Computed values

Calculations on P incorporated on the Te sublattice (P<sub>Te</sub>) (site 1 of 2) in Hf<sub>5</sub>S<sub>2</sub>Se<sub>6</sub>Te<sub>2</sub> (#156) (1-in-6 replacement) with PET-OMat-S (machine-learned potential) (remark: doubtful: it includes the strain energy of another functional's geometry) yield a substitution energy of 0.86 eV. Calculations on W substituting for In in chalcopyrite CuInSe2 (I-42d) (1 in 10) with PBEsol yield a substitution energy of 3.20 eV. Calculations on Cd incorporated on the vanadium sublattice (Cd<sub>V</sub>) in tetragonal scheelite bismuth orthovanadate (#88) (1-in-4 replacement) with LDA (remark: doubtful: it includes the strain energy of another functional's geometry) yield a substitution energy of 9.29 eV. Calculations on Al substituting for Ta in L12 TaCo3 (Pm-3m) (1 in 8) with HSE06 (remark: doubtful: it includes the strain energy of another functional's geometry) yield a substitution energy of 0.12 eV. With r²SCAN, we obtain for Pb incorporated on the In sublattice (Pb<sub>In</sub>) in As<sub>2</sub>GaIn<sub>2</sub>Sb (#119) (1-in-10 replacement) a substitution energy of 1.27 eV. Calculations on Fe substituting for In (next to 2 In and 10 Sr) in Sr7In3O2 (P2/m) (1 in 6) with LDA (remark: doubtful: it includes the strain energy of another functional's geometry) yield a substitution energy of 3.56 eV. With PBEsol, we obtain for Cu incorporated on the Ag sublattice (Cu<sub>Ag</sub>) in AgBiLa<sub>2</sub> (#123) (1-in-8 replacement) a substitution energy of 0.55 eV. Calculations on Se incorporated on the S sublattice (Se<sub>S</sub>) (4-fold site) in magnesium pyrosulfate (MgS<sub>2</sub>O<sub>7</sub>) (#2) (1-in-8 replacement) with PBEsol yield a substitution energy of 3.35 eV. With PBEsol, we obtain for vanadium incorporated on the Sn sublattice in O<sub>4</sub>PtSn (#10) (1-in-4 replacement) a substitution energy of -2.03 eV. With PBEsol, we obtain for Ge incorporated on the Al sublattice (Ge<sub>Al</sub>) in AlMgRu<sub>4</sub>Sc<sub>2</sub> (#123) (1-in-4 replacement) a substitution energy of -0.03 eV. With LDA, we obtain for Sb incorporated on the Se sublattice (Sb<sub>Se</sub>) (site 2 of 3) in In<sub>2</sub>SSe<sub>3</sub>Zn (#1) (1-in-15 replacement) (remark: doubtful: it includes the strain energy of another functional's geometry) a substitution energy of 1.84 eV. Calculations on Ru incorporated on the Sc sublattice (Ru<sub>Sc</sub>) (site 2 of 2) in scandium sesquisulfide (Sc<sub>2</sub>S<sub>3</sub>) (#70) (1-in-16 replacement) with r2SCAN+D3(BJ)-ATM yield a substitution energy of 5.68 eV. Calculations on Ta incorporated on the Hf sublattice (Ta<sub>Hf</sub>) (15-fold site) in AlHf<sub>3</sub>N (#63) (1-in-18 replacement) with PBEsol yield a substitution energy of 0.53 eV. With MS-B86bl, we obtain for Te incorporated on the Se sublattice (Te<sub>Se</sub>) (site 2 of 2) in Cd<sub>3</sub>SSe<sub>2</sub> (#157) (1-in-12 replacement) (remark: doubtful: it includes the strain energy of another functional's geometry) a substitution energy of 0.32 eV. With r²SCAN, we obtain for Pd incorporated on the Si sublattice (Pd<sub>Si</sub>) in disilicon dinitride oxide (Si<sub>2</sub>N<sub>2</sub>O) (#36) (1-in-24 replacement) (remark: doubtful: the cell isn't fully relaxed) a substitution energy of 9.51 eV. Calculations on Ta substituting for Al in AlSb (F-43m) (1 in 27) with r²SCAN yield a substitution energy of 2.85 eV.